First-principles data

crystal & space group & system & method & computed smallest direct gap [eV] \\
\hline
hexagonal HfSSe & P63mc & +1.5% uniaxial strain along [1-100] & HSE & 2.321 \\
rhombohedral Ba3W2O9 & R-3m & at 1.5 GPa & HSE & 4.203 \\
SrNiP6 & C2/m & on the lattice of SrPdP6 & HSE & 0.647 \\
Ba4Mg4AsP3O2 & Amm2 & - & HSE & 1.066 \\